compound  space group  system  functional  remark  result
β-Ga2O3  C2/m  C on O's site next to Li on Ga's site, charge +1, spin 1/2, on the Ga site with 6 O at a mean 2.00 Å and the O site with 4 Ga at a mean 2.01 Å, about Cs symmetry, nucleus: Li with 3 O at 1.78 to 1.92 Å and 1 C at 2.11 Å, part of the defect, 2.11 Å from the atom with the most spin  HSE06  this charge is never the stable one  isotropic ⁷Li hyperfine coupling a 21.1 MHz; axial ⁷Li hyperfine coupling b (A∥ = a + 2b) 4.22 MHz; quadrupole coupling eQVzz/h of ⁷Li -0.27 MHz; field-gradient asymmetry η 0.73; net spin on the atom (in its Voronoi cell) 0.053 electrons; net s spin on the atom (in its PAW sphere) 0.002 electrons
w-aluminium nitride  -  (Li_Al + Ga_Al) complex, charge -1, spin 1/2, about Cs symmetry, nucleus: Li with 4 N at 1.95 to 2.36 Å, part of the defect, 2.36 Å from the atom with the most spin  DD-PBE0 on HSE06 geometries  -  isotropic ⁷Li hyperfine coupling a -7.17 MHz; axial ⁷Li hyperfine coupling b (A∥ = a + 2b) 2.60 MHz; quadrupole coupling eQVzz/h of ⁷Li -0.41 MHz; net spin on the atom (in its Voronoi cell) 0.018 electrons
wurtzite GaN  P63mc  Li on Ga's site next to P on N's site, charge -1, spin 1/2, about C3v symmetry, nucleus: Li with 3 N at 1.95 to 1.96 Å, 1 P at 2.37 Å and 3 Ga at 2.69 Å, part of the defect, 2.37 Å from the atom with the most spin  DD-PBE0 on HSE06 geometries  -  isotropic ⁷Li hyperfine coupling a -3.45 MHz; axial ⁷Li hyperfine coupling b (A∥ = a + 2b) 2.20 MHz; quadrupole coupling eQVzz/h of ⁷Li -0.38 MHz; net spin on the atom (in its Voronoi cell) 0.042 electrons